Simulation summary

* MgZr$_3$Cu$_4$ (Im$\bar{3}$m, No. 229): PBE density 6.67 g/cm³, cohesive energy 4.38 eV/atom, states at Fermi level 0.85 per eV per atom